Q: What does optB88-vdW give for rock-salt ScN (Fm-3m) (+0.5% uniaxial strain along [001])?
A: The density of states within about 0.2 eV of the Fermi level is 0.018 states/eV per atom, the energy relative to the unstrained cell is 0.299 meV/atom and the uniaxial stress, positive in tension is 1.668 GPa.